Q: What does transition-state theory on rev-vdW-DF2 on r2SCAN+rVV10 geometries give for one Xe atom in GeSe2 with an amorphous structure (remark: not checked against measurements; a learned potential made the glass; uncertain by an order of magnitude or more; a real film may be far more permeable; in some cells what the saddle joins is unconfirmed, or counted from a lower form of the glass, or the top is approximate, as no saddle converged)?
A: The log10 of the permeation coefficient in mol/(m·s·Pa) (low-pressure limit, 25 °C, median of 5 cells) is -34.9, the log10 of the permeation coefficient in mol/(m·s·Pa) (low-pressure limit, 200 °C, median of 5 cells) is -27.2 and the log10 of the permeation coefficient in mol/(m·s·Pa) (low-pressure limit, 400 °C, median of 5 cells) is -23.3.

Task: estimate the transition-state theory on PBE0-D3(BJ) on r2SCAN+rVV10 geometries result for one Ne atom in Y2Si2O7 with an amorphous structure (remark: not checked against measurements; a learned potential made the glass; uncertain by an order of magnitude or more; a real film may be far more permeable).
Answer: log10 of the permeation coefficient in mol/(m·s·Pa) (low-pressure limit, 25 °C, median of 5 cells) -49.1, log10 of the permeation coefficient in mol/(m·s·Pa) (low-pressure limit, 200 °C, median of 5 cells) -36.0, log10 of the permeation coefficient in mol/(m·s·Pa) (low-pressure limit, 400 °C, median of 5 cells) -29.4 and log10 of the permeation coefficient in mol/(m·s·Pa) (low-pressure limit, 900 °C, median of 5 cells) -22.7

Q: What does transition-state theory on r2SCAN+rVV10 give for one NH3 molecule in amorphous TiSi2O6 (at one cell's bottleneck, in a ring of 1 Ti, 5 Si and 6 O atoms, centred 1.66 Å from the nearest atom of the undisturbed glass, closest contact H to O 1.76 Å) (remark: not checked against measurements; a learned potential made the glass; one of the path's saddles is unconfirmed, so the barrier may be too low; a lower path may be missing; uncertain by an order of magnitude or more; a real film may be far more permeable)?
A: The log10 P at 200 °C for that cell (dilute-gas permeability P in mol/(m·s·Pa)) is -20.4, the log10 P at 400 °C for that cell (dilute-gas permeability P in mol/(m·s·Pa)) is -19.1 and the log10 P at 900 °C for that cell (dilute-gas permeability P in mol/(m·s·Pa)) is -17.6.

Task: estimate the transition-state theory on r2SCAN+rVV10 result for one CO molecule in a-SiOCN containing 11 at.% H (Si40O40N18C10H14 cell) (at one cell's bottleneck, in a ring of 8 Si, 2 C, 1 N and 5 O atoms, centred 1.94 Å from the nearest atom of the undisturbed glass, closest contact C to H 2.32 Å) (remark: not checked against measurements; the glass is a bond-switching model; for the intact gas, which may also react with the glass; uncertain by an order of magnitude or more; a real film may be far more permeable).
Answer: log10 P at 25 °C for that cell (dilute-gas permeability P in mol/(m·s·Pa)) -32.8, log10 P at 200 °C for that cell (dilute-gas permeability P in mol/(m·s·Pa)) -26.4 and log10 P at 400 °C for that cell (dilute-gas permeability P in mol/(m·s·Pa)) -23.1

Task: estimate the transition-state theory on r2SCAN+rVV10 result for one HF molecule in GeO2 with an amorphous structure (closest guest–host pair H···O at 1.31 Å, in one cell's bottleneck centred 1.33 Å from the nearest atom of the glass without the guest) (remark: not checked against measurements; a learned potential made the glass; may hold only below about 10^1 Pa; the gas reacts beyond the saddle; one of the path's saddles is unconfirmed, so the barrier may be too low; uncertain by an order of magnitude or more; a real film may be far more permeable).
Answer: log10 P at 25 °C for that cell (dilute-gas permeability P in mol/(m·s·Pa)) -17.9

Task: estimate the transition-state theory on r2SCAN on r2SCAN+rVV10 geometries result for one CO molecule in amorphous GeS2 (remark: not checked against measurements; a learned potential made the glass; uncertain by an order of magnitude or more; a real film may be far more permeable; in some cells the barrier is only a lower bound for its path, or one of the path's saddles is unconfirmed, so the barrier may be too low).
Answer: log10 of the permeation coefficient in mol/(m·s·Pa) (low-pressure limit, 25 °C, median of 5 cells) -27.6, log10 of the permeation coefficient in mol/(m·s·Pa) (low-pressure limit, 200 °C, median of 5 cells) -22.9 and log10 of the permeation coefficient in mol/(m·s·Pa) (low-pressure limit, 400 °C, median of 5 cells) -20.4

Task: estimate the transition-state theory on r2SCAN+rVV10 result for one H2O molecule in As2Se3 with an amorphous structure (closest guest–host pair H···Se at 2.15 Å, in one cell's bottleneck centred 2.07 Å from the nearest atom of the glass without the guest) (remark: not checked against measurements; a learned potential made the glass; may hold only below about 10^3 Pa; one of the path's saddles is unconfirmed, so the barrier may be too low; a lower path may be missing; uncertain by an order of magnitude or more; a real film may be far more permeable).
Answer: log10 P at 25 °C for that cell (dilute-gas permeability P in mol/(m·s·Pa)) -23.3

Q: What does transition-state theory on rev-vdW-DF2 on r2SCAN+rVV10 geometries give for one HF molecule in amorphous SiOₓ with x = 1.5 (modelled as Si44O66) (remark: not checked against measurements; the glass is a bond-switching model; uncertain by an order of magnitude or more; a real film may be far more permeable; in some cells a lower path may be missing)?
A: The log10 of the permeation coefficient in mol/(m·s·Pa) (low-pressure limit, 200 °C, median of 5 cells) is -18.0, the log10 of the permeation coefficient in mol/(m·s·Pa) (low-pressure limit, 400 °C, median of 5 cells) is -17.1 and the log10 of the permeation coefficient in mol/(m·s·Pa) (low-pressure limit, 900 °C, median of 5 cells) is -16.2.

Q: What does transition-state theory on r2SCAN+rVV10 give for one triplet O2 molecule in TiO2 with an amorphous structure (at one cell's bottleneck, in a ring of 6 Ti and 6 O atoms, centred 1.53 Å from the nearest atom of the undisturbed glass, closest contact O to O 2.27 Å) (remark: not checked against measurements; a learned potential made the glass; bonds of the glass change; the search can miss sites where the gas takes an electron or reacts; a lower path may be missing; uncertain by an order of magnitude or more; a real film may be far more permeable)?
A: The log10 P at 25 °C for that cell (dilute-gas permeability P in mol/(m·s·Pa)) is -68.3, the log10 P at 200 °C for that cell (dilute-gas permeability P in mol/(m·s·Pa)) is -48.8 and the log10 P at 400 °C for that cell (dilute-gas permeability P in mol/(m·s·Pa)) is -38.9.

Q: What does transition-state theory on r2SCAN+rVV10 give for one triplet O2 molecule in CaMgSi2O6 with an amorphous structure (remark: not checked against measurements; a learned potential made the glass; the search can miss sites where the gas takes an electron or reacts; uncertain by an order of magnitude or more; a real film may be far more permeable; in some cells a lower path may be missing, or what the saddle joins is unconfirmed, or one of the path's saddles is unconfirmed, so the barrier may be too low, or the top is approximate, as no saddle converged)?
A: The log10 of the permeation coefficient in mol/(m·s·Pa) (low-pressure limit, 25 °C, median of 5 cells) is -41.6, the log10 of the permeation coefficient in mol/(m·s·Pa) (low-pressure limit, 200 °C, median of 5 cells) is -31.9, the log10 of the permeation coefficient in mol/(m·s·Pa) (low-pressure limit, 400 °C, median of 5 cells) is -26.9 and the log10 of the permeation coefficient in mol/(m·s·Pa) (low-pressure limit, 900 °C, median of 5 cells) is -21.8.

Task: estimate the transition-state theory on r2SCAN+rVV10 result for one He atom in WO3 with an amorphous structure (closest guest–host pair He···O at 4.14 Å, in one cell's bottleneck centred 4.13 Å from the nearest atom of the glass without the guest) (remark: not checked against measurements; a learned potential made the glass; its cells are open ones, with large voids; may be far too high, as there is hardly a barrier; the barrier is only a lower bound for its path; a lower path may be missing; the top is approximate, as no saddle converged; uncertain by an order of magnitude or more; a real film may be far more permeable).
Answer: log10 P at 25 °C for that cell (dilute-gas permeability P in mol/(m·s·Pa)) -11.8, log10 P at 200 °C for that cell (dilute-gas permeability P in mol/(m·s·Pa)) -11.8 and log10 P at 400 °C for that cell (dilute-gas permeability P in mol/(m·s·Pa)) -11.8

Task: estimate the transition-state theory on PBE0-D3(BJ) on r2SCAN+rVV10 geometries result for one Ar atom in amorphous InGaZnO4 (remark: not checked against measurements; a learned potential made the glass; uncertain by an order of magnitude or more; a real film may be far more permeable; in some cells the gas only turns or shifts at the saddle, or the barrier is only a lower bound for its path, or a lower path may be missing, or the top is approximate, as no saddle converged, or one of the path's saddles is unconfirmed, so the barrier may be too low).
Answer: log10 of the permeation coefficient in mol/(m·s·Pa) (low-pressure limit, 25 °C, median of 5 cells) -86.4, log10 of the permeation coefficient in mol/(m·s·Pa) (low-pressure limit, 200 °C, median of 5 cells) -59.8 and log10 of the permeation coefficient in mol/(m·s·Pa) (low-pressure limit, 400 °C, median of 5 cells) -46.3

Task: estimate the transition-state theory on r2SCAN+rVV10 result for one He atom in MgAl2O4 with an amorphous structure (at one cell's bottleneck, in a ring of 3 Al, 1 Mg and 4 O atoms, centred 1.67 Å from the nearest atom of the undisturbed glass, closest contact He to Al 2.06 Å) (remark: not checked against measurements; a learned potential made the glass; uncertain by an order of magnitude or more; a real film may be far more permeable).
Answer: log10 P at 25 °C for that cell (dilute-gas permeability P in mol/(m·s·Pa)) -37.8, log10 P at 200 °C for that cell (dilute-gas permeability P in mol/(m·s·Pa)) -28.7 and log10 P at 400 °C for that cell (dilute-gas permeability P in mol/(m·s·Pa)) -24.0

Task: estimate the transition-state theory on PBE0-D3(BJ) on r2SCAN+rVV10 geometries result for one H2 molecule in amorphous GeSe (remark: not checked against measurements; a learned potential made the glass; uncertain by an order of magnitude or more; a real film may be far more permeable; in some cells the top is approximate, as no saddle converged, or a lower path may be missing).
Answer: log10 of the permeation coefficient in mol/(m·s·Pa) (low-pressure limit, 25 °C, median of 5 cells) -25.0, log10 of the permeation coefficient in mol/(m·s·Pa) (low-pressure limit, 200 °C, median of 5 cells) -20.4 and log10 of the permeation coefficient in mol/(m·s·Pa) (low-pressure limit, 400 °C, median of 5 cells) -18.0

Task: estimate the transition-state theory on r2SCAN+rVV10 result for one NH3 molecule in amorphous Si52N56H16 (a model of Si-rich SiN:H at 13 at.% H concentration) (at one cell's bottleneck, in a ring of 10 Si and 6 N atoms, centred 1.33 Å from the nearest atom of the undisturbed glass, closest contact H to H 1.65 Å) (remark: not checked against measurements; the glass is a bond-switching model; for the intact gas, which may also react with the glass; a lower path may be missing; uncertain by an order of magnitude or more; a real film may be far more permeable).
Answer: log10 P at 200 °C for that cell (dilute-gas permeability P in mol/(m·s·Pa)) -36.5 and log10 P at 400 °C for that cell (dilute-gas permeability P in mol/(m·s·Pa)) -30.4

Task: estimate the transition-state theory on r2SCAN+rVV10 result for one Kr atom in Zr2Al2O7 with an amorphous structure (closest guest–host pair Kr···O at 2.47 Å, in one cell's bottleneck centred 1.89 Å from the nearest atom of the glass without the guest) (remark: not checked against measurements; a learned potential made the glass; bonds of the glass change; a lower path may be missing; uncertain by an order of magnitude or more; a real film may be far more permeable).
Answer: log10 P at 25 °C for that cell (dilute-gas permeability P in mol/(m·s·Pa)) -118.6, log10 P at 200 °C for that cell (dilute-gas permeability P in mol/(m·s·Pa)) -80.1 and log10 P at 400 °C for that cell (dilute-gas permeability P in mol/(m·s·Pa)) -60.6